Calculated properties

* (111) CaOs2B2 surface (Fddd, No. 70): RPBE ΔE_ads of undissociated N2 at the RPBE level -1.20 eV
* BaPr2Lu2O7 (P2_1, No. 4): r²SCAN density ρ 7.69 g/cc, decomposition energy ΔE_d (compound minus competing phases) 29 meV per atom
* SrSF (Cmce, No. 64): r²SCAN density ρ 3.82 g/cc, decomposition energy ΔE_d (compound minus competing phases) 13 meV per atom, cohesive energy (E_coh) 4.79 eV atom⁻¹
* ScZr2NbN4 (P6_3/mmc, No. 194), interstitial H atom: r²SCAN binding energy of an extra hydrogen atom to the host lattice -1.39 eV, ΔV_rel(H_i) 2.6 Å³, ΔM_tot of the cell on adding one H atom 0.00 μ_B
* Sr2CdTeO6 (P21/c): r2SCAN+rVV10 magnetic moment 0.00 μ_B/atom
* ThSiS4 (P2_1/c, No. 14): PBEsol mean atomic volume 22.0 Å³ per atom
* CaMg15O16 (Cmmm, No. 65): HSE06 magnetic moment 0.00 μ_B/atom
* Mg3(PO4)2 (Cmce, No. 64): r²SCAN formation energy -2.80 eV atom⁻¹; vs measured: Mg3(PO4)2 (P21/c): formation enthalpy = -3780.7 kJ/mol, or -3.0142 eV/atom (298 K)
* (112) Lu2Co2Ga surface (Immm, No. 71), ISPIN = 1: PBEsol work function φ 3.77 eV
* (001) SnTaO3 surface (C2, No. 5): r²SCAN work function φ 3.66 eV
* Ru2Si (P-62m, No. 189): r²SCAN formation energy -0.33 eV atom⁻¹
* ScNi4Si (Cccm), (111) surface, no spin: r²SCAN E_surf 2.09 J m⁻²